First-principles data

Within HSE06, Pb$_{4}$Cd$_{2}$Te$_{5}$Se [C2/m] (remark: doubtful: the cell and its end members may not have kept one structure) is found to have a mixing energy relative to Pb$_{2}$CdSe$_{3}$ and Pb$_{2}$CdTe$_{3}$ in the Immm structure of 6.231 meV per atom.